| formula | symmetry | system | method | remark | temperature of full disorder by a learned potential's cluster expansion [K] |
|---|---|---|---|---|---|
| Mg$_{6}$GeSb | P4/nmm | pair: Ge Sb | PET-MAD, in a cluster expansion on structures that the potential relaxed and DFT didn't | or higher | 4000 |